DFT results

compound; case; method; remark; result
pair of bare Cu(111) and, as its reference, amorphous HfO2 with 6.7 OH/nm²; "initial uptake of HfCl4 after the inhibitor diethyl sulfide (100 Pa; a layer with a one-molecule gap in each cell wherever it stays), precursor at 10 Pa"; transition-state theory on r2SCAN+rVV10 (no better than guessing on published processes); "this method missed its lab check on sticking probabilities; first steps on ideal surfaces, not a film's selectivity; one patch of a glass that a learned potential made; the limits are for a further step that takes 1 s or no time; this approach missed its lab check on selectivity; uptake on Cu(111) is rough; uptake on HfO2 may be too high"; "lower bound on the orders of magnitude by which uptake is faster on Cu(111) than on HfO2 at 150 °C -3.0; lower bound on the orders of magnitude by which uptake is faster on Cu(111) than on HfO2 at 250 °C -2.2; lower bound on the orders of magnitude by which uptake is faster on Cu(111) than on HfO2 at 350 °C -7.2; upper bound on log10 of the uptake-rate ratio, Cu(111) to HfO2, at 150 °C 0.0; upper bound on log10 of the uptake-rate ratio, Cu(111) to HfO2, at 250 °C 0.0; upper bound on log10 of the uptake-rate ratio, Cu(111) to HfO2, at 350 °C 0.0"
atomic F adsorbed on GaN(0001), with three Cl for every four top Ga atoms; coverage 0.95 per nm², reacted: on 1 Ga, Cl came loose from the slab, and in the surface 5 Ga-Cl bonds opened and 3 Ga-Cl bonds formed; HSE06-D3//r2SCAN+rVV10; "not checked against measurements; the slab has an unscreened polarization field; other products may be lower"; reactive chemisorption energy, gas-phase reference (negative = exothermic) -2.18 eV